When Ba2SrCaTi4O12 (I4mm) is calculated with HSE06 (remark: doubtful: it includes the strain energy of another functional's geometry), the BaSrTi<sub>2</sub>O<sub>6</sub>–BaCaTi<sub>2</sub>O<sub>6</sub> mixing energy (P4mm endmembers as reference) is 0.392 meV/atom.